Calculated properties

Task: estimate the hybrid DFT (HSE06) result for VLiSe2 (R3m).
Answer: computed band-gap energy 0.85 eV

Task: estimate the hybrid DFT (HSE06) result for Ga4BAs3Sb2 (Cm).
Answer: computed maximum gap around the Fermi energy 0.946 eV and computed E_gap (HOMO-LUMO) 0.946 eV

Task: estimate the DFT (r2SCAN) result for Cr_{P} in chalcopyrite-type CuPN2 (on 1 of 8 sublattice sites).
Answer: net spin magnetic moment per cell 1 μ_B and maximum local spin moment 1.434 μ_B

Q: What does r2SCAN+SOC give for a neutral La vacancy (next to 6 P) in La5P4Sb (C2/m) (30-atom cell, from the pure elements) (remark: doubtful: it includes the strain energy of another functional's geometry)?
A: The defect formation enthalpy ΔHf is 7.42 eV.